Computed values

Q: What does DFT (PBEsol) give for TiRuV4W2O20 (Pm, monoclinic) (remark: doubtful: it includes the strain energy of another functional's geometry)?
A: The alloy formation enthalpy from the Pmn21 parent compounds RuV2WO10 and TiV2WO10 is -1.340 meV atom⁻¹.